Simulation summary

Calculations on In_Hf–H_i in monoclinic HfO2 (P21/c, no. 14) (charge +1, spin 1/2, about C1 symmetry, nucleus: Hf with 7 O at 2.07 to 2.20 Å, 2.07 Å from the atom with the most spin) with r2SCAN on HSE06 geometries (remark: the isotropic part lacks core polarization) yield a Hf-177 isotropic HFCC of -21.3 MHz and a ¹⁷⁷Hf anisotropic hyperfine parameter b (A∥ = a + 2b) of 0.69 MHz.